Calculations on a two-dimensional crystal of SnPtSe₄ (uniaxial strain ε_yy = +2.4%, y in-plane and ⊥ shortest lattice vector) with PBE0@PBE yield a theoretical band gap of 2.09 eV.